When InAl$_{6}$N$_{7}$ (No. 160) is calculated with GGA-PBEsol, the theoretical density is 3.988 g/cm3, the mean nearest-neighbour distance is 1.902 angstrom, the cell length a is 3.150 angstrom, the c is 54.47 angstrom and the average of the 4 shortest interatomic distances from the N site is 1.937 angstrom.
We ran HSE on BaGa$_{4}$Ge$_{3}$ (No. 123) and found that its ΔE$_{f}$ is -0.19 eV/atom.